Calculated properties

| crystal | symmetry | case | functional | remark | result |
|---|---|---|---|---|---|
| tetragonal Y$_4$ScAs$_5$ | I4/m | substitutional Hf impurity at the Sc site (Hf$_\text{Sc}$), site fraction 1/4 | r2SCAN | - | unit-cell edge length a 9.087 Å; lattice constant c 5.762 Å; average distance from the dopant site to its 6 nearest neighbors 2.786 Å; volume change per atom -0.477 % |
| rhombohedral InGaAs$_2$(11$\bar{2}$0) | R$\bar{3}$m | 5.8 Å slab | r2SCAN+SOC | - | electronic density of states near the Fermi level (within about 0.2 eV) 0.377 states/eV per atom |
| MgHgS2 | Pna21 | - | r2SCAN+SOC | doubtful: it includes the strain energy of another functional's geometry | E$_f$ -1.0 eV per atom |
| BeY3CrS7 | P63 | - | HSE06 | not the ground state | computed maximum bandgap in the neighbourhood of the Fermi energy 1.951 eV; computed HOMO-LUMO energy gap ΔE$_{HL}$ 1.951 eV; maximum spin magnetic moment on a single atom 2.924 μ_B |
| PdZn5 | Cmmm | - | PET-MAD-S 1.6 (machine-learned potential) | - | E$_f$ -0.2 eV per atom |
| MnFe8 | I4/mmm | (110) surface, 11.8 Å film | PBEsol | - | electronic density of states near the Fermi level (within about 0.2 eV) 1.143 states/eV per atom; spin polarisation in the vicinity of the Fermi level 28.24 %; maximum spin magnetic moment on a single atom 2.416 μ_B |
| orthorhombic Sr$_2$PdO$_4$(0 1 0) | Pbam | 14.6 Å slab | HSE06 | - | valence band maximum below the vacuum level 4.8 eV |
| orthorhombic Ag$_2$GeSTe$_2$(0 1 0) | Cmc2$_1$ | 3.6 Å slab | HSE12s | - | computed VBM–CBM gap 2.3 eV |
| monoclinic TaNb$_3$As$_2$P$_2$(0 1 0) | Cm | 8.4 Å slab | PBEsol | - | vacuum work function 4.6 eV |
| monoclinic In$_3$Ga$_3$AsSb$_5$ | Cm | neutral In-on-Ga antisite (In$_\text{Ga}$) (next to 4 Sb), 36 atoms per supercell | HSE06 | - | electronic density of states near the Fermi level (within about 0.4 eV) 0.041 states/eV per atom |
| monoclinic vanadium tetraphosphide(0 0 1) | C2/m | 14.6 Å slab | r2SCAN-L | - | computed VBM–CBM gap 0.0 eV |
| Ni6Zn2N | Fm-3m | (111) surface, 12.5 Å film | r2SCAN | - | mean distance to the closest neighbouring atom 2.000 Å; film thickness (nucleus to nucleus) 10.79 Å; minimum distance between any two atoms 1.818 Å |